Calculated properties

Within PBEsol on HSE06 geometries, interstitial H (charge +1; 3.4 Å into the amorphous SiO2 from the interface at the N face (000-1) of GaN; nearest its centre are H at 0.0 Å, O at 1.0 Å and Si at 2.3 Å) in a stack of SiO2 on the polar faces of GaN (remark: atoms' shifts narrowly missed their lab check; one small model of the interface) is found to have a defect-induced initial-state Si 2p CLS of a single atom at 3.8 Å from the centre of the defect of 0.53 eV and a defect-induced initial-state O 1s CLS of a single atom at 3.8 Å from the centre of the defect of 0.51 eV.
Within DFT-r2SCAN, an O atom (bonded to 3 Ga; 3.65 Å from the defect) at an O vacancy holding two H (charge +2; as one H on metal and a hydroxyl; the missing O was bonded to 3 Ga; nearest metals Ga at 1.6 Å, Ga at 2.6 Å, Ga at 3.0 Å, Ga at 3.3 Å and Ga at 3.3 Å) in amorphous ternary oxide containing gallium and zinc in a mole ratio of 5 to 1 (remark: such values missed their lab check; a learned potential made the glass) is found to have an oxygen-17 quadrupolar coupling C_Q of 5.15 MHz and a ηQ of 0.56.
A Zn atom (bonded to 4 O; 2.60 Å from the defect) at interstitial H (charge +1; as a hydroxyl; nearest metals Zn at 2.3 Å, Zn at 2.4 Å, Zn at 2.5 Å, Zn at 2.6 Å and Zn at 3.1 Å) in amorphous In-Zn oxide (In:Zn = 1:5) was studied in LAK on r2SCAN geometries (remark: such values missed their lab check; a learned potential made the glass; the sign means little, as η is near 1), where its ⁶⁷Zn quadrupole coupling constant (C_Q) equals 12.9 MHz.
*AlHI2 → *AlI2 + *H on NiAl(100) (Al-terminated) was studied in harmonic transition-state theory on optB88-vdW//rev-vdW-DF2 (remark: the same calculation in rev-vdW-DF2 missed its lab check on barriers), where its log10 of the forward rate constant in s⁻¹ at 200 °C equals 9.1, its log10 of the forward rate constant in s⁻¹ at 300 °C equals 9.8, its log10 of the forward rate constant in s⁻¹ at 400 °C equals 10.2 and its log10 of the reactive sticking coefficient at 300 °C equals 0.0.
O_i point defect near the interface of a-Al2O3 on a-In3GaZn2O8 (In3GaZn2O8 (amorphous), 2.8 Å in from interface 1, first coordination shell 1 In + 1 O + 1 Zn at defect charge +2 vs. 1 Al + 2 In + 1 Zn at -2) was studied in DFT-HSE06 (remark: one site in one model; one charge is only metastable; the glass itself may hold the carrier; not converged with the cell's size; its depth differs with its charge; this method missed its lab check), where its defect level (0/-1) above EV of a-In3GaZn2O8 equals 2.48 eV, its Ec − E(0/-1), amorphous In3GaZn2O8 equals -0.21 eV, its defect level (0/-1) above EV of a-Al2O3 equals 2.32 eV and its Ec − E(0/-1), amorphous Al2O3 equals 3.12 eV.
a single Rh adatom at a close-packed step on vicinal Al(100) was studied in transition-state theory on r2SCAN+rVV10 (remark: this method missed its lab check on barriers; the adatom is metastable, as it's lower once it enters or rearranges the surface), where its per-path rate constant for interlayer hopping down the step at 25 °C equals 2.8e+08 s⁻¹, its per-path rate constant for interlayer hopping down the step at 100 °C equals 1.7e+09 s⁻¹, its per-path rate constant for interlayer hopping down the step at 250 °C equals 1.3e+10 s⁻¹ and its per-path rate constant for interlayer hopping down the step at 400 °C equals 4.1e+10 s⁻¹.
A Be-on-C substitution (BeC) in 4H-SiC (4H polytype, charge +4, on the C site with 4 Si at 1.89 Å, atom: Be with 3 C at 1.83 Å and 6 Si at 2.31 to 2.39 Å, part of the defect) was studied in DFT-r2SCAN, where its ground-state partial charge on beryllium from Bader analysis equals 1.49 e.
The band of the bend of OH bonded to Si and Zn (one mode per cell) at the reacting site after the step Zn-O-H* + Hf(NMe2)4 → Zn-O-Hf(NMe2)3* + HNMe2 (earlier: ZnMe2 binds at O-H and loses Me as CH4, then H2O replaces the grafted group's Me with OH, releasing CH4) on α-cristobalite SiO2(101) with 4.9 single silanols per nm² (1.6 nm² cell) was studied in rev-vdW-DF2 (remark: such values missed their lab check in r2SCAN+rVV10; the product may have lower forms), where its harmonic frequency equals 1043 cm-1.